First-principles data

MeOH adsorbed on bare Ru(10-10), coverage 1.09 per nm², intact / vdW-DF2 (remark: the same calculation in r2SCAN+rVV10 missed its lab check) / adsorption energy (negative if bound): -0.70 eV